Calculated properties

- Ru(hfac)(CO) adsorbed on Ru(0001), hfac: hexafluoroacetylacetonate: rev-vdW-DF2 (remark: this method missed its lab check) formation energy referenced to solid Ru and gas-phase CH4, H2O, HF and H2 9.77 eV